First-principles data

r2SCAN+U+rVV10 predicts that BiAsTe<sub>3</sub> (space group C2/m, No. 12) has a formation energy of -0.11 eV/atom.

HSE06 predicts that CaBi2O4 (space group C2/c) has a formation energy of -1.70 eV/atom.

r2SCAN+rVV10 gives AuCs<sub>3</sub>I<sub>2</sub> (space group Amm2, No. 38) a net magnetic moment of 0.00 μB/atom.

r2SCAN gives SrIBr (space group P-3m1, No. 164) a net magnetic moment of 0.00 μB/atom.

r2SCAN predicts that the (010) surface of AgSi2P3 (space group Cc) has a surface energy of 0.78 J/m2.

r2SCAN predicts that TaW4GeB2 (space group I4/mcm) has a shear modulus of 151 GPa and a Young's modulus of 388 GPa.

r2SCAN predicts that YCaSiBO<sub>6</sub> (space group Cm, No. 8) has a volume of 12.1 Å³/atom.

r2SCAN+rVV10 predicts that La<sub>11</sub>Ba (space group P-3m1, No. 164) (remark: the magnetic order is undecided) has a largest atomic moment of 0.21 μB, a magnetisation of 0.01 T, a size of the spin polarisation at Fermi level of 8 % and a lead of parallel spins over the best other order of 3 meV per magnetic atom.

phonons at Γ and the response to a field (r2SCAN+rVV10) gives ZnSc2Se4 (space group Fd-3m) (temperature: 300, carriers: electrons, doping: 19) a static permittivity, as AMSET was given it of 16.3 and a polar phonon's effective energy of 33 meV.

r2SCAN+rVV10 gives IrPt<sub>4</sub>NiCu<sub>4</sub>Te<sub>11</sub>I<sub>4</sub> (space group C2/m, No. 12) a volume of 26.2 Å³/atom.

r2SCAN predicts that Mo<sub>3</sub>W<sub>3</sub>Ge<sub>2</sub>Si<sub>10</sub> (space group P4mm, No. 99) has a density of 8.55 g/cm³, an energy above competing phases of 17 meV/atom, a cohesive energy of 5.61 eV/atom and a states at Fermi level of 0.07 per eV per atom.

r2SCAN+rVV10 predicts that Bi<sub>2</sub>SnPt<sub>2</sub>Rh (space group P-3m1, No. 164) has a volume of 21.2 Å³/atom.

r2SCAN+U gives Ni<sub>5</sub>Mg<sub>3</sub>Bi<sub>14</sub>As<sub>2</sub>O<sub>48</sub> (space group P2, No. 3) (remark: the magnetic order is undecided) a net magnetic moment of 0.03 μB/atom.

G0W0@r2SCAN (with r2SCAN's spin-orbit coupling added) predicts that Be<sub>3</sub>HgTe<sub>4</sub> (space group Pmn2<sub>1</sub>, No. 31) has a calculated excess of the least direct gap over the band gap by G0W0 with spin-orbit coupling of 0.35 eV.

r2SCAN gives Au<sub>2</sub>Zr<sub>3</sub>LiN (space group Fd-3m, No. 227) a bulk modulus of 140 GPa.

r2SCAN gives the (010) surface of Hf2NbMo2C4H (space group C2/m) (remark: on (010), N next to Hf, H to Hf and Mo) a barrier to splitting gaseous NH3 in r2SCAN of 0.10 eV, a barrier to splitting adsorbed NH3 in r2SCAN of 1.12 eV and a transition-state energy for splitting NH3 in r2SCAN of 0.1 eV.